First-principles data

Calculations on Na₃CrV₃Se₈ (R3̄m) with r2SCAN yield an atomic volume of 21.8 Å3/atom.

With r2SCAN, we obtain for Rb₂SbOF₅ (I4mm) an atomic volume of 18.9 Å3/atom.

Calculations on Li₄Ga (R3̄m) with r2SCAN yield an atomic volume of 16.5 Å3/atom.

With r²SCAN+rVV10, we obtain for La₄Te₂SeS (P2/m) an atomic volume of 30.1 Å3/atom.